{"compound": "SrMg2PtIn", "space_group": "I4mm", "method": "r2SCAN", "lattice parameter a [Å]": 4.422, "length of lattice vector c [Å]": 12.66}
{"compound": "PdNiSn", "system": "(010) film, about 9 Å thick (on the ordered crystal's own axes), with Cu for the outermost Pd", "method": "PBEsol", "workfunction [eV]": 4.49}
{"compound": "Ba2AuIn4Ge3", "space_group": "P-4m2", "method": "PET-MAD-S 1.6 (machine-learned potential)", "formation energy [eV per atom]": -0.46}
{"compound": "HfAu5", "space_group": "C2/m", "system": "(1 1 0) face, 14.4 Å film", "method": "HSE06", "D(E) averaged from about 0.2 eV below to about 0.2 eV above EF [states/eV per atom]": 0.330}